Computed values

r²SCAN-D4/SMD//B3LYP-D4 gives OH⁻ attack with Si–N bond breaking at the Si(OH)2-NH site of a Si(OH)2NH(SiH2NH)2 ring cluster representing silicon nitride in aqueous medium (3 further explicit waters, etchant at 1 mol/L, associative path) (remark: this method missed its lab check) a complexation free energy at 25 °C (reactant complex minus separated reactants) of -5.2 kJ/mol, a Gibbs free energy of the first transition state (Si-O bond formation) relative to the separated reactants at 25 °C of 44.2 kJ/mol, a free energy of the adduct intermediate relative to the isolated reactants at 25 °C of 30.2 kJ/mol, a G(TS2) − ΣG(isolated reactants) for Si–N bond breaking with 2 H transfers at 25 °C of 43.6 kJ/mol and a ΔG of the product complex vs. separated reactants (25 °C) of -53.2 kJ/mol.
LC-ωPBE-D3(BJ)/SMD//B3LYP-D4 gives neutral Ga–P bond hydrolysis in GaCl2(H2O)–PH2 (GaP cluster model) in water (3 further explicit waters, in pure water, hydrolysis) (remark: this method missed its lab check; includes the metal's uptake of water; the metal may hold too few waters) a complexation free energy at 25 °C (reactant complex minus separated reactants) of -7.5 kJ/mol, a Gibbs energy at 25 °C of the hydrogen-transfer transition state TS1 with respect to the infinitely separated reactants of 40.8 kJ/mol, a free energy of the intermediate with respect to the isolated reactants at 25 °C (bond unbroken, no new group on the metal center except water) of 9.0 kJ/mol and a ΔG of the product complex vs. separated reactants (25 °C) of -13.2 kJ/mol.
ωB97M-V/C-PCM//B3LYP-D4 gives the oxidation of the Ge-Si bond in the SiGe cluster model GeH(SiH3)F-SiH3 by aqueous peracetic acid (3 further explicit waters, etchant at 1 mol/L, multistep oxidation) (remark: this method missed its lab check) a complexation free energy at 25 °C (reactant complex minus separated reactants) of 27.5 kJ/mol, a Gibbs free energy of the first transition state (Si-O bond formation and 3 H transfers) relative to the separated reactants at 25 °C of 86.5 kJ/mol, a free energy ΔG_int at 25 °C of the reaction intermediate prior to bond scission relative to the free reactants of 81.9 kJ/mol, a Gibbs energy of the second transition state relative to the separated reactants (Ge-O forms, Ge-Si breaks, O-O breaks and H transfer, 25 °C) of 95.3 kJ/mol and a ΔG of the product complex vs. separated reactants (25 °C) of -428.8 kJ/mol.
ωB97M-V/C-PCM//B3LYP-D4 predicts that Si nitride Si-N scission by H3PO4 (Si(NH2)2F-N(SiH3)2 cluster, aqueous phase) (3 further explicit waters, etchant at 1 mol/L, associative path) (remark: this method missed its lab check) has a complexation free energy at 25 °C (reactant complex minus separated reactants) of 17.0 kJ/mol, a Gibbs free energy of the first transition state (Si-O bond formation) relative to the separated reactants at 25 °C of 26.3 kJ/mol, a Gibbs energy change from the separated reactants to the first intermediate (adduct) at 25 °C of -8.6 kJ/mol, a TS2 free energy vs. free reactants (2 H transfers, 25 °C) of 18.1 kJ/mol, a ΔG(separated reactants → adduct Int2) at 25 °C of -30.8 kJ/mol and a ΔG(isolated reactants → TS3) at 25 °C with the Si-O bond forming in TS3 of -26.4 kJ/mol.
PBE0-D3(BJ)/SMD//B3LYP-D4 predicts that the oxidative attack of H2O2 on the Ga–As bond of the Ga(OH)2(H2O)–AsH2 cluster model of GaAs in water (4 further explicit waters, etchant at 1 mol/L, multistep oxidation) (remark: this method missed its lab check; includes the metal's uptake of water; the metal may hold too few waters) has a complexation free energy at 25 °C (reactant complex minus separated reactants) of -14.3 kJ/mol, a Gibbs energy of the first transition state relative to the separated reactants (As-O forms, O-O breaks and 2 H transfers, 25 °C) of 75.8 kJ/mol, a Gibbs energy of the first intermediate relative to the separated reactants (with the bond whole and no new group other than water on the metal after the oxidant has split, 25 °C) of -255.3 kJ/mol, a TS2 free energy vs. free reactants (2 H transfers, 25 °C) of -255.5 kJ/mol, a Gibbs energy of the second intermediate relative to the separated reactants (with the bond whole and no new group other than water on the metal after the oxidant has split, 25 °C) of -279.1 kJ/mol and a Gibbs energy of the third transition state relative to the separated reactants (Ga-O forms and Ga-As breaks, 25 °C) of -263.6 kJ/mol.
ωB97M-V/C-PCM//B3LYP-D4 gives aqueous-phase scission of the silicon–oxygen bond in SiF3-OSiH3 (a molecular model for SiO2) by the H2PO4⁻ ion (3 further explicit waters, etchant at 1 mol/L, associative path) (remark: this method missed its lab check) a complexation free energy at 25 °C (reactant complex minus separated reactants) of 27.4 kJ/mol, a Gibbs energy change from the separated reactants to the first intermediate (adduct) at 25 °C of -25.4 kJ/mol, a Gibbs energy at 25 °C of the second transition state, where the silicon–oxygen bond forms, referenced to infinitely separated reactants of -5.2 kJ/mol, a ΔG(separated reactants → adduct Int2) at 25 °C of -23.9 kJ/mol, a Gibbs energy ΔG of transition state 3 (involving 2 hydrogen transfers) at 25 °C referenced to the reactants at infinite separation of 3.0 kJ/mol and an Int3 adduct free energy vs. free reactants (25 °C) of -9.5 kJ/mol.
DLPNO-CCSD(T)/CBS//B3LYP-D4 plus ωB97M-V/SMD solvation predicts that Si nitride Si-N scission by HF (Si(NH2)3-N(SiH3)2 cluster, aqueous phase) (3 further explicit waters, etchant at 1 mol/L, associative path) (remark: this method missed its lab check) has a complexation free energy at 25 °C (reactant complex minus separated reactants) of 12.9 kJ/mol, a Gibbs free energy of the first transition state (Si-F bond formation) relative to the separated reactants at 25 °C of 19.2 kJ/mol, a Gibbs energy change from the separated reactants to the first intermediate (adduct) at 25 °C of -33.5 kJ/mol, a TS2 free energy vs. free reactants (2 H transfers, 25 °C) of 13.4 kJ/mol, a ΔG(separated reactants → adduct Int2) at 25 °C of 4.8 kJ/mol and a ΔG(isolated reactants → TS3) at 25 °C with the Si-O bond forming in TS3 of 32.4 kJ/mol.
ωB97M-V/SMD//B3LYP-D4 predicts that H3O⁺-assisted Si–O bond scission of Si(OH)2F-OH by aqueous HF (3 further explicit waters, etchant at 1 mol/L, its parts already together, associative path) (remark: this method missed its lab check) has a complexation free energy at 25 °C (reactant complex minus separated reactants) of 20.7 kJ/mol, a free energy of TS1 (Si–F formation with H transfer) relative to the isolated reactants at 25 °C of 46.1 kJ/mol, a Gibbs energy change from the separated reactants to the first intermediate (adduct) at 25 °C of 27.5 kJ/mol, a ΔG(separated reactants → adduct Int2) at 25 °C of 10.2 kJ/mol, a ΔG(TS3, Si–O cleavage) vs. separated reactants at 25 °C of 19.7 kJ/mol and a ΔG of the product complex vs. separated reactants (25 °C) of 1.0 kJ/mol.